DFT results

LDA predicts that the (110) surface of KNa2P (space group Fm-3m) (5.1 Å film) has an ionization potential (IP) of 1.90 eV.

OFR2 predicts that Fe_Mn in Co1 Ga1 Mn1 Rh1 (space group F-43m, cubic) (1 in 8) has a density of states N(E) averaged over approximately EF ± 0.4 eV of 0.539 states/eV per atom, a spin polarization ratio near the Fermi energy of 54.15 %, a total spin magnetic moment of the cell of 33.96 μ_B and a maximum spin magnetic moment on a single atom of 3.168 μ_B.

r2SCAN predicts that O_i^0 in Ag2 Au9 Mn1 (space group P4/mmm, tetragonal) (24-atom cell) (remark: not the ground state) has a density of states N(E) averaged over approximately EF ± 0.4 eV of 0.279 states/eV per atom, a spin polarization ratio near the Fermi energy of -7.13 %, a total spin magnetic moment of the cell of 9.332 μ_B and a maximum spin magnetic moment on a single atom of 4.387 μ_B.

r²SCAN+D3(BJ) gives a nanosheet of Hf2 S1 Se3 (space group P2_1/m, monoclinic) (1 layer) a directionally averaged hole effective mass (harmonic mean) of 0.209 m₀.

r2SCAN gives B_Ru^0 in B2 Co1 La1 Ru1 (space group I-4m2, tetragonal) (25-atom cell) a mean outward NN displacement Δr around the defect of -0.162 angstrom and a maximum atomic displacement in the host lattice of 0.163 angstrom.

vdW-DF3-opt1 predicts that Pt_Pd^0 in F5 Pd1 Pt1 (space group C2/c, monoclinic) (28-atom cell, from the pure elements) (remark: doubtful: it includes the strain energy of another functional's geometry) has an E_f of 0.77 eV.

HSE06 predicts that a Cs2 Hg2 Sn1 Te4(010) slab (space group C2/m, monoclinic) (9.4 Å film) has an ionization potential (IP) of 4.15 eV.

r2SCAN predicts that Co1 Rh2 Ru1 (space group R-3m, rhombohedral) has a net magnetization of 0.58 μB per atom.

r2SCAN gives Cd3 S1 Te3 Zn1 (space group R3m, rhombohedral) an electron band mass of 0.11 m₀.

LDA predicts that Fe1 Si2 (space group P4/mmm, tetragonal) has a density of states N(E) averaged over approximately EF ± 0.4 eV of 0.410 states/eV per atom.

r2SCAN gives a N2 Sc1 Zr1(11-20) slab (space group R-3m, rhombohedral) (9.6 Å film) a mean NN distance of 2.179 angstrom, a film thickness (nucleus to nucleus) of 7.856 angstrom and a min. internuclear distance of 2.132 angstrom.

SCAN+rVV10 gives the (110) surface of RuIr4 (space group I4/m) (17.1 Å film) a density of states N(E) averaged over approximately EF ± 0.2 eV of 0.967 states/eV per atom.